With DFT (PBEsol), we obtain for Sb diffusion in bulk hcp Ru (remark: the same calculation in r2SCAN missed its lab check) an energy of the substitutional Sb above the most stable state of Sb there of 0.00 eV and an energy of the pair of substitutional Sb and a vacancy on Ru sites above the most stable state of Sb there of 2.36 eV.